Simulation summary

Calculations on titanium vacancy defect in the amorphous phase of TiB2 (avg. over sites) with r2SCAN (remark: not checked against measurements; a learned potential made the glass; sites were chosen for an easy hop of the host's atom) yield a formation energy (against bulk Ti) of 3.34 eV.

Calculations on adsorbed TiHNF on N/Ti-terminated TiN(100) with RPBE//rev-vdW-DF2 (remark: the same calculation in rev-vdW-DF2 missed its lab check) yield a formation energy (against Ti(s), HF(g), NH3(g) and H2(g)) of -1.75 eV.

Calculations on Cl occupying the oxygen site in amorphous 2:2:1 In-Ga-Zn oxide (on a threefold O site with Ga (1.83, 1.87 Å) and In (2.19 Å) neighbors in the defect-free host, Fermi energy at the conduction band edge, with respect to ½Cl2 and ½O2) with DD-PBE0 (remark: a learned potential made the glass; not checked against measurements; one site in one model) yield a formation energy (charge +1) of 3.48 eV and a formation energy (charge -1) of 3.23 eV.

Calculations on the F dopant at the O site of amorphous In-Zn-O with cation ratio In:Zn = 5:1 (E_F = E_C, relative to ½F2 and ½O2, O site with In neighbors at 2.08, 2.17, 2.28 and 2.29 Å in the pristine host) with HSE06 (remark: a learned potential made the glass; not checked against measurements; one site in one model; in a larger cell the conduction band may take its electrons) yield a formation energy (charge -1) of -0.12 eV.

Calculations on NH2 adsorbed on Si-terminated t-MoSi2(112) with optB88-vdW//rev-vdW-DF2 (remark: the same calculation in rev-vdW-DF2 missed its lab check) yield a formation energy (against NH3(g) and H2(g)) of -1.05 eV.

With optB88-vdW//rev-vdW-DF2, we obtain for CH3CCHC adsorbed on the Co(0001) surface (remark: the same calculation in rev-vdW-DF2 missed its lab check) a formation energy (against CH4(g) and H2(g)) of 4.08 eV.

Calculations on interstitial O in amorphous In-Ga oxide (In:Ga = 1:2) (at a site where it rests at charge 0 as a peroxide ion, with O bonded to Ga at 2.01 Å, Ga at 2.10 Å, In at 2.45 Å, and O bonded to Ga at 1.94 Å, In at 2.33 Å, Fermi level at the conduction band minimum, against ½O2) with HSE06 (remark: a learned potential made the glass; not checked against measurements, and a related check on crystals missed; a single hole may be bound too weakly; one site in one model) yield a formation energy (charge -1) of 0.26 eV.

Calculations on CCHCO adsorbed on the Ru(0001) surface with r²SCAN+rVV10//rev-vdW-DF2 (remark: the same calculation in rev-vdW-DF2 missed its lab check) yield a formation energy (against CH4(g), H2O(g) and H2(g)) of 3.43 eV.

Calculations on Rh(CH3C(O)CHC(CH2)O)(acac) adsorbed on Si-terminated MnP-type RhSi(011) (axes b < a < c) (acac: acetylacetonate) with RPBE//rev-vdW-DF2 (remark: the same calculation in rev-vdW-DF2 missed its lab check) yield a formation energy (against Rh(s), CH4(g), H2O(g) and H2(g)) of 12.60 eV.

With DD-PBE0, we obtain for F interstitial in amorphous Ga-Zn-O (Ga:Zn = 1:2) (site occupied as fluoride at defect charge -1, F sitting 1.99 and 2.12 Å from two Zn cations and 2.01 Å from one Ga, electron chemical potential at the CBM, ½F2 reference state) (remark: a learned potential made the glass; not checked against measurements; one site in one model) a formation energy (charge -1) of -3.89 eV.

Calculations on a-InGaZnO4 with interstitial F (site where it relaxes to a fluoride ion in the -1 charge state, F coordinated to Ga (1.91 Å) and Zn (2.09 Å), Fermi level at the CBM, relative to ½F2) with r2SCAN (remark: a learned potential made the glass; not checked against measurements; one site in one model) yield a formation energy (charge -1) of -3.25 eV.

With r²SCAN+rVV10//rev-vdW-DF2, we obtain for Cu(CH3N(CH3)CH2CH(CH2)O) adsorbed on Al-terminated θ-CuAl2(001) (remark: the same calculation in rev-vdW-DF2 missed its lab check) a formation energy (against Cu(s), CH4(g), H2O(g), NH3(g) and H2(g)) of 3.32 eV.

With optB88-vdW//rev-vdW-DF2, we obtain for the adsorption system BOC(CH3)(CHC(CH3)(O)) on iridium (211) (remark: the same calculation in rev-vdW-DF2 missed its lab check) a formation energy (against BH3(g), H2O(g), CH4(g) and H2(g)) of 0.91 eV.

Calculations on TaI adsorbed on N-terminated ε-TaN(10-11) with RPBE//rev-vdW-DF2 (remark: the same calculation in rev-vdW-DF2 missed its lab check) yield a formation energy (against Ta(s), HI(g) and H2(g)) of -1.03 eV.

Calculations on CH2NCH adsorbed on Al/Ir-terminated IrAl(110) with r²SCAN+rVV10//rev-vdW-DF2 (remark: the same calculation in rev-vdW-DF2 missed its lab check) yield a formation energy (against CH4(g), NH3(g) and H2(g)) of 3.06 eV.

Calculations on adsorbed HCO on Al/Sc-terminated Al3Sc(111) with RPBE//rev-vdW-DF2 (remark: the same calculation in rev-vdW-DF2 missed its lab check) yield a formation energy (against CH4(g), H2O(g) and H2(g)) of 1.71 eV.

With r2SCAN, we obtain for interstitial-type H defect near the interface of a monoclinic HfO2(001) layer on non-crystalline SiO2 (0.6 Å into the monoclinic HfO2 from interface 2, bonded to 1 O at charge +2, bonded to 1 Hf + 1 Si at charge -1, Fermi level at the VBM of monoclinic HfO2, against H2 molecules) (remark: one site in one model; its depth differs with its charge; not checked against measurements) a formation energy (charge +1) of -2.13 eV and a formation energy (charge -1) of 4.48 eV.

With RPBE//rev-vdW-DF2, we obtain for PH adsorbed on Rh(111) (remark: the same calculation in rev-vdW-DF2 missed its lab check) a formation energy (against PH3(g) and H2(g)) of -1.63 eV.

Calculations on the N dopant at the O site of amorphous In-Zn-O with cation ratio In:Zn = 1:1 (O site originally coordinated by three In at 2.08, 2.12 and 2.15 Å, Fermi level at the CBM, relative to ½N2 and ½O2) with HSE06 (relaxed in HSE06) (remark: a learned potential made the glass; not checked against measurements, and a related check on crystals missed; one site in one model; may include the glass's own relaxation; includes a lasting rearrangement of the glass) yield a formation energy (charge +1) of 5.89 eV.

With HISS, we obtain for N occupying the oxygen site in amorphous 3:1:2 In-Ga-Zn oxide (O site originally coordinated by three In at 2.07, 2.13 and 2.15 Å, Fermi level at the CBM, relative to ½N2 and ½O2) (remark: a learned potential made the glass; not checked against measurements, and a related check on crystals missed; a single hole may be bound too weakly; one site in one model) a formation energy (charge 0) of 4.67 eV.

Calculations on BN adsorbed on the Mo(321) surface with optB88-vdW//rev-vdW-DF2 (remark: the same calculation in rev-vdW-DF2 missed its lab check) yield a formation energy (against BH3(g), NH3(g) and H2(g)) of -2.73 eV.

Calculations on an interstitial H atom near the interface of a Si4O5N2 layer on Si(001) (0.5 Å into the amorphous Si4O5N2 from interface 1, bonded to 1 Si at charge +1, bonded to 1 Si at charge -1, Fermi level at the VBM of Si, against H2 molecules) with HSE06 (remark: one site in one model; includes a wider rearrangement of the stack; not converged with the cell's size; not checked against measurements) yield a formation energy (charge -1) of 0.90 eV.

Calculations on vacant O site near the junction of HfO2 with the (001) surface of Si (0.3 Å into the amorphous HfO2 from interface 1, the upper (001) face of Si against HfO2, at a site bonded to 1 Hf + 2 Si, Fermi level at the VBM of Si, against O2 molecules) with HISS (remark: one site in one model; a lower structure may be missing; not checked against measurements) yield a formation energy (charge +2) of 5.20 eV.

With DD-PBE0, we obtain for interstitial F in amorphous In-Ga-Zn oxide (In:Ga:Zn = 1:2:1) (mean over sites, Fermi level at the conduction band minimum, against ½F2) (remark: a learned potential made the glass; not checked against measurements) a formation energy (charge -1) of -3.73 eV.